Simulation summary

Ru-Ag-Cu compound Ru₂AgCu₃ (Amm2), (110) facet, t_film = 4.4 Å
functional: r²SCAN+SOC
surface energy σ: 1.33 J m-2

IrRh2 (I41/amd), (001) surface, 22.8 Å film
functional: WC
remark: doubtful: it includes the strain energy of another functional's geometry
surface energy σ: 3.12 J m-2

ScAsS (P4/nmm), (100) facet, t_film = 7.3 Å
functional: PET-OMat-S (machine-learned potential)
surface energy σ: 0.62 J m-2

SrCuZnGe₂ (strontium copper zinc germanide) (P4/nmm), (100) facet, t_film = 8.6 Å
functional: MACE-MPA-0 (machine-learned potential)
surface energy σ: 0.72 J m-2

KEuPdO₃ (potassium europium palladium oxide) (C2/m), (100) facet, t_film = 12.6 Å
functional: GGA-PBEsol
surface energy σ: 0.60 J m-2

PdAl2 (Fm-3m), (110) surface, 18.7 Å film
functional: PET-OMat-S (machine-learned potential)
surface energy σ: 1.13 J m-2

β-SrCN₂, (101̄0) facet, t_film = 5.7 Å
functional: GGA-PBEsol
surface energy σ: 1.04 J m-2

Ta-Mo compound TaMo₃ (P4/nmm), (100) facet, t_film = 9.5 Å
functional: PET-OMAD-S (machine-learned potential)
surface energy σ: 3.57 J m-2

Hg₂InSe (mercury indium selenide) (C2/m), (110) facet, t_film = 3.9 Å
functional: r²SCAN
remark: doubtful: it includes the strain energy of another functional's geometry
surface energy σ: 0.20 J m-2

Ir-Co-Al compound IrCo₂Al₄ (R3̄m), (0001) facet, t_film = 12.9 Å
functional: TM
remark: doubtful: it includes the strain energy of another functional's geometry
surface energy σ: 2.11 J m-2

BaSrMgAs₂ (barium strontium magnesium arsenide) (Cmc2₁), (100) facet, t_film = 6.8 Å
functional: GGA-PBEsol
surface energy σ: 0.92 J m-2

Hf-Ga compound HfGa₂ (Cmmm), (100) facet, t_film = 7.9 Å
functional: r²SCAN
surface energy σ: 1.67 J m-2

NaCl-type CeO, (001) facet, t_film = 14.8 Å
functional: r²SCAN
surface energy σ: 1.19 J m-2

Mg₈SiSn₃ (Pm3̄m), (111) facet, t_film = 3.8 Å
functional: r²SCAN
surface energy σ: 0.60 J m-2

RbNa₂SbO₄ (I4̄2m), (100) facet, t_film = 11.9 Å
functional: MS-PBEl
remark: doubtful: it includes the strain energy of another functional's geometry
surface energy σ: 0.42 J m-2

InAl₄As₃Sb₂ (C2), (100) facet, t_film = 4.7 Å
functional: GGA-PBEsol
surface energy σ: 1.08 J m-2